With HSE06, we obtain for Ba1 Br1 N1 Sr1 in R-3m a calculated energy band gap of 2.44 eV. Calculations on Ir2 Rh1 S6 Te3 in C2/m with PET-OMAD-S (machine-learned potential) yield a V/N of 20.9 Å³/atom. Calculations on Al1 Ta1 V1 in Imma with r²SCAN yield a cell length a of 4.972 Å, a b of 5.077 Å, a unit-cell edge length c of 7.311 Å, a volumetric mass density of 9.319 g cm⁻³ and a mean distance to the closest neighbouring atom of 2.654 Å. With r²SCAN, we obtain for Cu1 In4 Pd1 in P4/mmm a volumetric mass density of 8.184 g cm⁻³, a mean distance to the closest neighbouring atom of 2.734 Å, a cell length a of 4.486 Å, a unit-cell edge length c of 6.343 Å and an average nearest-neighbor distance at the 8-coordinate Cu site of 2.728 Å. With HSE06+D3, we obtain for Br1 H1 I1 Lu1 in P6<sub>3</sub>mc a calculated minimum direct band gap of 4.416 eV. With PBEsol, we obtain for V in Im-3m an electron-phonon coupling strength λ of 1.579 and a 300 K electron mean free path of 1.595 nm. When V (Im-3m) is measured, the electron–phonon coupling constant is 0.59 (empirical value). Calculations on C1 Cu1 S2 Ta2 in P3m1 with r²SCAN yield a formation energy from the elements of -0.85 eV atom⁻¹. Calculations on O3 Ti2 Zr4 in C2/m with SCAN (remark: doubtful: it includes the strain energy of another functional's geometry) yield an energy of mixing ΔE<sub>mix</sub> (reference states: Ti<sub>2</sub>O and Zr<sub>2</sub>O, both in space group P-3m1) of 60.67 meV atom⁻¹. Calculations on L12 Ni<sub>3</sub>Sn (uniaxial [001] strain of -0.8%) with PET-OMAD-S (machine-learned potential) (remark: without LO-TO splitting) yield a highest Γ-point phonon frequency of 261 cm-1. Calculations on Al3 In1 P2 Sb2 in Cm (+1.5% shear, axes [010] and [001]) with HSE06 (remark: without LO-TO splitting) yield a highest Γ-point phonon frequency of 395 cm-1. Calculations on Cr5 Ti1 in C2/m with r2SCAN+rVV10 yield a formation energy from the elements of 0.23 eV atom⁻¹. Calculations on Fe1 Ge1 Ru1 Zr1 in F-43m with PBEsol yield a lowest optical-branch frequency at the BZ center (negative for an imaginary mode) of 189.1 cm-1. Calculations on Cu2 Mg1 S1 Se3 Sn1 in Cm with PBEsol (remark: doubtful: the gap is so narrow that the bands may be crossed or inverted) yield a calculated minimum direct band gap of 0.028 eV. With optB88-vdW, we obtain for Au1 Na1 Te1 in F-43m a lowest optical-branch frequency at the BZ center (negative for an imaginary mode) of 87.16 cm-1. Calculations on Au1 Cu1 In1 Pd1 in Pmmm with r²SCAN yield a N(E) within ~0.2 eV of E<sub>F</sub> of 0.371 states/eV per atom, a mean carrier speed at the Fermi energy of 7.785 10⁵ m/s, a direction-averaged ω<sub>p</sub> of 7.137 eV and a directionally averaged resistivity–mean free path product of 9.739 10⁻¹⁶ Ω m². Calculations on As4 Cd1 Mg1 Sn2 in I-4 with PBEsol yield a V/N of 27.7 Å³/atom. With HSE06, we obtain for LaCu2BiO2Se2 in P4mm a calculated energy band gap of 1.02 eV. With SevenNet-0 (machine-learned potential), we obtain for Hf1 Nb8 in I4/mmm a formation energy from the elements of 0.02 eV atom⁻¹. With r²SCAN, we obtain for Be1 Hg1 S2 in P-4m2 (uniaxial [001] strain of -2.25%) an energy relative to the unstrained structure of 2.104 meV atom⁻¹ and a uniaxial stress σ (positive in tension) of -1.471 GPa. Calculations on Mn1 Sn2 in I4/mcm with rev-vdW-DF2 yield a calculated energy band gap of 0.00 eV. With PET-MAD-S 1.6 (machine-learned potential), we obtain for LaRuRhAs2 in I-4m2 an elastic tensor component C<sub>44</sub> of 19.78 GPa, a Poisson's ratio from the Hill-averaged bulk and shear moduli of 0.320, a speed of sound (longitudinal, polycrystalline) of 4.037 km/s, a polycrystalline transverse sound velocity of 2.076 km/s and a Debye temperature Θ<sub>D</sub> from the average sound velocity of 258.4 K. With PET-OMat-S (machine-learned potential), we obtain for Mo1 O6 Ta3 in R3 (lattice fixed to that of V<sub>3</sub>MoO<sub>6</sub>) a lowest optical-branch frequency at the BZ center (negative for an imaginary mode) of -82.62 cm-1. Calculations on Hf1 S1 in I4<sub>1</sub>md (biaxial ε<sub>∥</sub> = -1%, (001) plane) with PBEsol yield an energy relative to the unstrained structure of 3.504 meV atom⁻¹ and a mean in-plane stress (negative in compression) of -3.417 GPa. Calculations on Cu1 Mg2 Pt5 in I4/mmm with PBEsol yield a lowest optical-branch frequency at the BZ center (negative for an imaginary mode) of 81.32 cm-1, a ρ<sub>ab</sub> (phonon-limited, 300 K) of 9.459 μΩ·cm, a phonon-limited resistivity along the c axis at 300 K of 10.12 μΩ·cm, an electron-phonon coupling strength λ of 0.285 and a 300 K electron mean free path of 11.27 nm.